Calculated properties

H interstitial at the Σ5 (310)/[001] symmetric tilt GB in NiSi2 (fluorite structure), solute coverage of one atom per 0.92 nm² by PBEsol (remark: not checked against measurements) -> segregation energy at the most stable site, relative to an interstitial site in bulk NiSi2 (negative = favourable) -1.05 eV